DFT results

formula; symmetry; theory; energy of a P-1 structure above this one [eV/atom]
NbBr₅; Pnma; rev-vdW-DF2; 0.001